Computed values

Within HSE12s, the (11-20) surface of BaIrPdO6 (space group P312) (7.8 Å film) (remark: doubtful: this k-mesh is coarse for a metal) is found to have an electron affinity of 5.5 eV.